amorphous mixed oxide of indium, gallium and zinc in the atomic proportions 1:2:1, O atom (neighbours Ga at 1.84 Å (which has 3 O), Ga at 1.90 Å (4 O), Ga at 1.92 Å (4 O); 2.83 Å from the defect) at an O vacancy (charge +1; the missing O was bonded to 3 Ga; nearest metals Ga at 1.8 Å, Ga at 1.9 Å, Ga at 2.1 Å, Zn at 2.7 Å and Ga at 3.6 Å) / LAK on r2SCAN geometries (remark: a learned potential made the glass; this form is never the stable one in HSE06) / s-orbital spin population in the atom's PAW sphere: 0.007 electrons / atomic p spin population (PAW sphere): 0.060 electrons